First-principles data

According to r2SCAN+rVV10//rev-vdW-DF2, the reaction CH3OH* → CH3O* + H* on Ru(0001) precovered with 1.3 PhEt per nm² (1.59 nm² cell, PhEt: ethylbenzene) (remark: the same calculation in rev-vdW-DF2 missed its lab check on clean surfaces' barriers; the clean surface's cell may differ in width) has a TS energy shift, covered minus clean surface, gas-referenced of -0.06 eV.
According to optB88-vdW//rev-vdW-DF2, the reaction MoCp(CO)2(NO)* → Mo(cyclo[CCHCHCHCH])(CO)2(NO)* + H* on Mo(110) precovered with 1.7 (Cp) per nm² (1.75 nm² cell) (remark: the same calculation in rev-vdW-DF2 missed its lab check on clean surfaces' barriers; the barrier may be too high, as the path starts above the reactants' lowest state; the clean surface's value is doubtful) has a TS energy shift, covered minus clean surface, gas-referenced of 0.16 eV.
At the r2SCAN+rVV10//rev-vdW-DF2 level, the reaction Rh(acac)(cod)* → Rh(cod)* + acac* on Rh(111) precovered with 10.2 H per nm² (1.57 nm² cell, acac: acetylacetonate, cod: 1,5-cyclooctadiene) (remark: the same calculation in rev-vdW-DF2 missed its lab check on clean surfaces' barriers; DFT didn't follow the whole path; the slab's lower magnetic state isn't used; the clean surface's value is doubtful) shows a TS energy shift, covered minus clean surface, gas-referenced of 0.31 eV.